Calculations on S at the bcc Mo Σ11 (332)[1-10] symmetric tilt boundary (solute swapped for a Mo atom 0.6 Å from the plane of the boundary, one per 0.93 nm² of boundary area) with r2SCAN (remark: this method missed its lab check) yield an E_seg relative to a substitutional site in bulk Mo (negative if bound) of -1.59 eV.